Computed values

## cubic sodium sulphate (Fd-3m)
DFT (r2SCAN) results
heat of formation: -1.87 eV per atom
experiment: Na2SO4 (Fddd): formation enthalpy -1395 kJ/mol (298 K)

## monoclinic Zn2Sn3O8 (zinc tin oxide) (C2/m)
hybrid DFT (HSE06) results
calculated minimum direct band gap: 3.25 eV
calculated Eg^SOC: 3.13 eV

## tetragonal CuMg2GaSe4 (copper magnesium gallium selenide) (I-42m), (1 1 0) facet
DFT (r2SCAN) results
surface energy: 0.47 J m⁻²

## tetragonal HgBeS2 (mercury beryllium sulfide) (I-42d)
ensemble Monte Carlo (on r2SCAN's valleys corrected by HSE06) results
percentage fall in electron velocity from its maximum on doubling the field: 29 %
peak drift velocity vp of electrons: 1.56 10⁷ cm/s
applied field needed to bring electrons to 90% of their highest drift velocity: 82 kV/cm
Monte Carlo electron mobility along the field: 220 cm2/V·s
field E_peak of maximum electron drift velocity: 110 kV/cm
average electron energy at 100 kV/cm: 0.219 eV

## monoclinic Ag2ZnIn2S5 (silver zinc indium sulfide) (Cm)
Boltzmann equation in r2SCAN results
fractional contribution of intermode tunnelling to κph at T = 300 K from the phonon Boltzmann equation in r2SCAN: 8.43 %
anisotropy factor κ_lat(max)/κ_lat(min) at T = 300 K from the BTE with the r2SCAN meta-GGA: 1.84
300 K lattice thermal conductivity (LTC) in the lowest-κ direction from r2SCAN Boltzmann transport calculations: 1.01 W m-1 K-1
mean relative phonon linewidth at 300 K (BTE, r2SCAN): 2.99 %
Tr(κL)/3 at 300 K from DFT (r2SCAN) and the Boltzmann transport equation: 1.37 W m-1 K-1

## monoclinic intermetallic BaAu2Bi2 (P21/m)
DFT (r2SCAN) results
atomic volume: 28.9 Å3/atom

## orthorhombic intermetallic AcCu2Al5 (Immm)
DFT (r2SCAN) results
magnetic moment per atom: 0.00 μB/atom

## orthorhombic barium dititanate (Cmcm), (0 0 1) facet
DFT (r2SCAN) results
surface energy: 0.75 J m⁻²

## SrHfP2 (I-42d), bands: hse06, direction: fastest, kelvin: 300, field: 100, length: 50
ensemble Monte Carlo (on r2SCAN's valleys corrected by HSE06) results
remark: with imaginary phonons left out
peak drift velocity vp of electrons: 0.456 10⁷ cm/s
applied field needed to bring electrons to 90% of their highest drift velocity: 200 kV/cm
percentage fall in electron velocity from its maximum on doubling the field: 14 %
electron drift velocity under an applied field of 100 kV/cm: 0.28 10⁷ cm/s
average electron energy at 100 kV/cm: 0.056 eV
average electron velocity over the first 50 nm at 100 kV/cm: 0.28 10⁷ cm/s

## Sr6YAl(BO3)6 (R-3)
hybrid DFT (HSE06) results
calculated minimum direct band gap: 6.85 eV
calculated Eg^SOC: 6.82 eV

## cubic Ba6ThO8 (barium thorium oxide) (Fm-3m)
hybrid DFT (HSE06) results
calculated minimum direct band gap: 4.09 eV

## orthorhombic HfSnS3 (hafnium tin sulfide) (Pnma)
G0W0 with spin-orbit coupling results
calculated band gap: 1.68 eV

## hexagonal IrSb (iridium antimonide) (P63/mmc), (10-10) facet
DFT-PBEsol results
surface energy: 1.05 J m⁻²

## monoclinic rubidium tellurate (P21/c)
r2SCAN+rVV10 results
ρ: 4.76 g cm⁻³
energy relative to competing phases: -44 meV per atom
atomization energy per atom: 3.80 eV per atom

## monoclinic Ba2ZnO3 (barium zinc oxide) (C2/c), (1 0 -1) facet
DFT (r2SCAN) results
VBM depth below vacuum: 3.61 eV

## NaBaNb2O6 (P4/mmm)
DFT (r2SCAN) results
compression modulus: 191 GPa